First-principles data

compound, system, theory, remark, "Eth (thermochemical, 0 K) [eV]"
gas-phase dissociative electron attachment e⁻ + GaMe2(SiMe3) → GaMe(SiMe3) + CH3⁻, -, r²SCAN-D4//ωB97X-D3(BJ), not checked against measurements, 2.99
the gas-phase dissociative ionization e⁻ + Si(OH)3(OMe) → Si(OH)3⁺ + OCH3 + 2 e⁻, -, CCSD(T)//ωB97X-D3(BJ), not checked against measurements, 12.11
gas-phase dissociative electron attachment e⁻ + Mo(iPr)Cl5 → MoCl5⁻ + iPr, -, PBE0-D3(BJ)//ωB97X-D3(BJ), not checked against measurements, -3.67
reaction Sc(NH₂)₃(g) + e⁻ → Sc(NH₂)₂⁺(g) + NH₂(g) + 2e⁻, -, ωB97M-V//ωB97X-D3(BJ), not checked against measurements, 10.10
gas-phase electron-impact dissociative ionization C₃F₃ + e⁻ → C₂F⁺ + CF₂ + 2e⁻, parent molecule: trifluoropropargyl radical, B2GP-PLYP-D3(BJ)//ωB97X-D3(BJ), not checked against measurements, 15.30
dissociative electron attachment to gas-phase InFBr₂ yielding InBr₂⁻ + F, -, ωB97M-V//ωB97X-D3(BJ), not checked against measurements, 1.17
gas-phase ion-pair formation e⁻ + BCl3(SMe2) → BCl2(SMe2)⁺ + Cl⁻ + e⁻, -, B2GP-PLYP-D3(BJ)//ωB97X-D3(BJ), not checked against measurements, 6.69
gas-phase dissociative electron attachment e⁻ + BMe(NH3) → B(NH3)⁻ (as loosely held pieces) + CH3, -, CCSD(T)//ωB97X-D3(BJ), not checked against measurements, 0.02
gas-phase ion-pair formation e⁻ + InMe2(NSi2H6) → InMe(NSi2H6)⁺ + CH3⁻ + e⁻, -, B2GP-PLYP-D3(BJ)//ωB97X-D3(BJ), not checked against measurements, 8.97
gas-phase dissociative electron attachment e⁻ + Ti(MeCp)Br3 → TiBr3 + MeCp⁻, -, PBE0-D3(BJ)//ωB97X-D3(BJ), not checked against measurements, 1.62
formation of a rearranged TiH₂⁺ ion via e⁻ + TiH₃ → TiH₂⁺ + H + 2e⁻ in the gas phase, -, CCSD(T)//ωB97X-D3(BJ), not checked against measurements, 9.76
Mo(CO)₃⁻ formation from gaseous Mo(CO)₃(PH₃) by electron-induced dipolar dissociation with loss of PH₃⁺, -, B2GP-PLYP-D3(BJ)//ωB97X-D3(BJ), not checked against measurements, 9.78
gas-phase electron-impact dissociative ionization e + CHFBrI → CHFBr⁺ + I + 2e, -, r²SCAN-D4//ωB97X-D3(BJ), -, 10.36
reaction InF(OH)(g) + e⁻ → InF⁺(g) + OH(g) + 2e⁻, -, PBE0-D3(BJ)//ωB97X-D3(BJ), not checked against measurements, 11.40
the gas-phase dissociative electron attachment e⁻ + PCl2(NHtBu) → PCl(NHtBu)⁻ + Cl, -, PBE0-D3(BJ)//ωB97X-D3(BJ), not checked against measurements, 2.31
gas-phase ion-pair formation e⁻ + HfEtCl3 → HfCl3⁻ + C2H5⁺ + e⁻, -, ωB97M-V//ωB97X-D3(BJ), not checked against measurements, 9.85